DFT results

formula; space group; system; functional; remark; average distance between the defect Al atom and 3 neighboring O atoms [Å]
α-alumina; R-3c; interstitial Al, charge -1, C1 symmetry; PBEsol at r²SCAN's lattice; the structure may be metastable in r2SCAN; 1.918